Simulation summary

We ran HSE06 (partly with r2SCAN force constants) + T-matrix and Boltzmann transport on substitutional Si on the Al site in zinc blende AlP (F$\bar{4}$3m) (charge +1, no free-carrier scattering, 1e20 defects/cm³) (remark: the same calculation in r2SCAN missed its lab check on dopants that give free carriers) and found that its mean rate of pure mass-difference scattering of phonons by defects at 1 THz is 5.7e-05 ns⁻¹, its mean rate of pure mass-difference scattering of phonons by defects at 1.5 THz is 0.00032 ns⁻¹, its mean rate of pure mass-difference scattering of phonons by defects at 2 THz is 0.0012 ns⁻¹, its mean rate of pure mass-difference scattering of phonons by defects at 3 THz is 0.011 ns⁻¹, its mean rate of pure mass-difference scattering of phonons by defects at 4 THz is 0.065 ns⁻¹ and its mean rate of pure mass-difference scattering of phonons by defects at 6 THz is 0.11 ns⁻¹.